DFT results

An O atom (bonded to 2 In, 1 Ga and 1 Zn; 2.54 Å from the defect) at an O vacancy (charge +2; the missing O was bonded to 2 In, 1 Ga and 1 Zn; nearest metals Ga at 2.2 Å, Zn at 2.4 Å, In at 2.4 Å, In at 3.0 Å and Zn at 3.4 Å) in glassy InGaZnO₄ was studied in LAK on r2SCAN geometries (remark: such values missed their lab check; a learned potential made the glass), where its ¹⁷O quadrupole coupling constant (C_Q) equals 1.41 MHz.